DFT results

TlSc3N [No. 221] / PBE / K0: 105 GPa
HfSiC2 [No. 156] / RPBE / cell volume per atom: 13.5 Å³/atom
Si4Ge3Sn [Pm], -1% biaxial strain in the (001) plane / PBEsol / a: 6.501 angstrom / cell length b: 3.940 angstrom / lattice parameter c: 6.930 angstrom / density: 4.199 g/cc / average nearest-neighbor distance ⟨dNN⟩: 2.386 angstrom / shortest Sn–neighbor distance in the first coordination shell: 2.519 angstrom
cubic magnesium germanide / PET-MAD-S 1.6+D3(BJ) (machine-learned potential) / K0: 58 GPa; vs measured: bulk modulus = 54.6 GPa (Voigt average from measured stiffnesses)
zinc-blende cadmium oxide / PBEsol / K0: 105 GPa; vs measured: CdO (Fm-3m): bulk modulus = 140 GPa
Zr2NbO6 [No. 139], +3.6% biaxial strain in the (110) plane, other dimensions held / PBEsol / average nearest-neighbor distance ⟨dNN⟩: 2.220 angstrom / shortest Zr–neighbor distance in the first coordination shell: 2.238 angstrom / longest Zr–X distance (X = first-shell neighbor): 2.242 angstrom
ZnSbBiO [No. 129], at 3 GPa / revTPSS / computed bandgap: 0.00 eV
SrZnOsO4 [I4mm] / PBEsol / density of states within about 0.2 eV of the Fermi energy: 0.426 states/eV per atom
tetragonal calcium titanate, -3% uniaxial strain along [110] / r2SCAN / mh* (harmonic average over directions): 0.675 m_e / E(ε) − E(0): 10.45 meV per atom / σ_uniaxial (tensile > 0): -9.810 GPa
GeBiSbTe4 [R-3m], at 4 GPa / rVV10 / computed smallest valence-to-conduction band gap at the same k-point: 0.234 eV; vs measured: GeBiSbTe4 (trigonal, R-3m) at ambient pressure: band gap = 0.2 eV
cobalt aluminide [No. 12], -1% biaxial strain in the (010) plane / PBE / cell volume per atom: 12.0 Å³/atom
Pb3Y [No. 221] / PBEsol / K0: 57 GPa